Simulation summary

Calculations on orthorhombic VCo2 in Immm, no. 71 with DFT-LDA yield an electronic density of states near the Fermi level (within about 0.2 eV) of 1.507 states/eV per atom, a Fermi velocity averaged over the Fermi surface of 2.333 10⁵ m/s, a near-E_F spin polarization of -37.67 % and a max. atomic spin moment m_s of 0.780 μ_B.
With r2SCAN meta-GGA, we obtain for rhombohedral InGa4P2Sb3 in R3m, no. 160 (cell parameters taken from InGa4P2As3) a lowest optical phonon frequency at Γ (imaginary shown as negative) of 24.17 cm⁻¹.
With r2SCAN meta-GGA, we obtain for tetragonal WRh2Al in P4/mmm, no. 123 an electronic density of states near the Fermi level (within about 0.2 eV) of 0.272 states/eV per atom and a Fermi velocity averaged over the Fermi surface of 6.723 10⁵ m/s.
Calculations on tetragonal CsHgF in P4/nmm, no. 129 with r2SCAN meta-GGA yield an electron effective mass of 0.27 m₀.